{"compound": "Ga₂HgS₂", "space_group": "R3̄m, #166", "method": "rev-vdW-DF2", "average volume per atom [Å3/atom]": 24.5}
{"compound": "alpha-yttrium trialuminide", "method": "r²SCAN", "average volume per atom [Å3/atom]": 19.6}